- MnFeCo3Ni3 intermetallic (C2/m): HSE06 computed E_gap 0.00 eV
- Sr2TiNbO6 (strontium titanium niobium oxide) (I4/m): optPBE-vdW formation energy per atom -3.29 eV/atom
- Tl3AsS3 (R3m), (0001) in-plane biaxial strain of +1.6%, no out-of-plane cell relaxation: HSE06@PBE computed smallest valence-to-conduction band gap at the same k-point 1.432 eV
- PtNi5Al6 intermetallic (Cmmm): LDA (remark: doubtful: it includes the strain energy of another functional's geometry) formation energy per atom -0.75 eV/atom
- CsKTeSe (P3m1): PBEsol+D3(BJ) CBM effective mass 0.36 m_0
- C3H6CrN2O6 (P21/m), (001) in-plane biaxial strain of -2.25%, no out-of-plane cell relaxation: HSE06 computed E_gap 2.82 eV
- Mo3Si4Ge2 (C2): PBEsol formation energy per atom -0.43 eV/atom
- La2Pd2O7 (lanthanum palladium oxide) (Fd-3m): r2SCAN CBM effective mass 1.02 m_0
- ZrTaReMoS8 (Pmm2): r²SCAN+D3(BJ) formation energy per atom -1.16 eV/atom
- RbRaF6 (P3): r2SCAN formation energy per atom -2.20 eV/atom
- PbLaPSe (R3m): HSE06 formation energy per atom -1.26 eV/atom
- Ag2CuAl4 intermetallic (R3m), -2% (0001) biaxial strain: MACE-MPA-0 (machine-learned potential) atomic volume 15.5 Å³ per atom